1. amorphous SiO2 with 4.1 OH per 100 Å² of surface, reaction O-H* + Hf(MeCp)2Me2 → O-Hf(MeCp)2Me* + CH4 (Hf(MeCp)2Me2 = dimethylbis(methylcyclopentadienyl)hafnium) at a full inhibitor layer of acetic acid (bound by AcOH + OH* → C2H3O2* + H2O; 3.4 per nm²), less one molecule per cell,, 1.45 nm² cell: r²SCAN+rVV10 (remark: not checked against measurements; an unconfirmed saddle; one patch of a glass that a learned potential made; the slab has a lower form) apparent activation energy relative to the separated reactants -0.11 eV, activation barrier from the adsorbed state 0.69 eV, increase in TS energy caused by the inhibitor, relative to the uninhibited surface, each at its best site 0.41 eV